First-principles data

According to DFT (PBEsol), a neutral Si vacancy (site 1 of 2) in W2TiSi2C5 in P3m1 (40-atom cell, from the pure elements) has a formation energy of 4.86 eV. At the PET-OMat-S (machine-learned potential) level, a neutral sulfur vacancy (next to 3 Cd and 1 Zn) in trigonal ordered Cd0.25Zn0.75S0.5Te0.5 in P3m1 (32-atom simulation cell, with respect to the elemental phases) shows a formation energy of 2.99 eV. According to HSE06 hybrid DFT, a neutral tin vacancy (next to 1 As and 5 Sb) in tetragonal Sn3Sb2As in I4/mmm (30-atom simulation cell, with respect to the elemental phases) (remark: doubtful: it includes the strain energy of another functional's geometry) has a formation energy of 1.03 eV. According to r2SCAN meta-GGA, a neutral scandium vacancy in tetragonal Au4VSc in P4/mmm (24-atom simulation cell, with respect to the elemental phases) has a formation energy of 3.44 eV. According to GAM, a neutral strontium vacancy in tetragonal Sn4Ni3PdSr2 in P-4m2 (30-atom simulation cell, with respect to the elemental phases) (remark: doubtful: it includes the strain energy of another functional's geometry) has a formation energy of 2.01 eV. At the MS0 level, neutral antisite rhodium on the ruthenium sublattice in tetragonal Rh3Ru in I4/mmm (32-atom host supercell, Rh-rich regime) (remark: doubtful: it includes the strain energy of another functional's geometry) shows a formation energy of -0.02 eV. According to DFT (PBEsol), a neutral vanadium vacancy in monoclinic K2H2VOF5 in C2/c (44-atom simulation cell, with respect to the elemental phases) (remark: doubtful: two programs disagree under PBEsol) has a formation energy of 3.54 eV. According to HSE06 hybrid DFT, a neutral germanium self-interstitial in tetragonal Cu2Ge in P4/nmm (24-atom host supercell, Cu-rich regime) (remark: doubtful: it includes the strain energy of another functional's geometry) has a formation energy of 1.04 eV. According to r2SCAN+D3(BJ), a neutral Ga vacancy (next to 2 N and 2 P) in Ga3NP2 in Imm2 (30-atom cell, from the pure elements) has a formation energy of 4.16 eV. According to DFT (PBEsol), a neutral boron interstitial in tetragonal AgPd14Mn in P4/mmm (32-atom simulation cell, with respect to the elemental phases) has a formation energy of -1.14 eV. At the N12 level, a neutral copper vacancy (13-fold site) in tetragonal Cu3Hf5 in P4/mmm (32-atom host supercell, Hf-rich regime) (remark: doubtful: it includes the strain energy of another functional's geometry) shows a formation energy of 1.08 eV. According to r2SCAN+SOC, neutral antisite gallium on the ruthenium sublattice (6-fold site) in monoclinic Ga8Ru3Y3 in C2/m (28-atom simulation cell, with respect to the elemental phases) (remark: doubtful: it includes the strain energy of another functional's geometry) has a formation energy of 0.29 eV. At the r2SCAN+D3(BJ) level, a neutral arsenic vacancy (site 1 of 2) in monoclinic AsTe2 in P21 (36-atom host supercell, As-rich regime) shows a formation energy of 1.17 eV. At the DFT (PBEsol) level, a neutral aluminum vacancy (site 3 of 3) in monoclinic Al3Ga3P4As2 in Pm (24-atom simulation cell, with respect to the elemental phases) (remark: doubtful) shows a formation energy of 4.32 eV. According to DFT (PBEsol), a neutral Zr vacancy (8-fold site) in Zr5Sn3S in P63/mcm (36-atom cell, from the pure elements) has a formation energy of 2.79 eV. At the r2SCAN meta-GGA level, a neutral nickel vacancy in monoclinic NiN2S2 in C2/m (35-atom simulation cell, with respect to the elemental phases) (remark: doubtful: it includes the strain energy of another functional's geometry) shows a formation energy of 3.00 eV.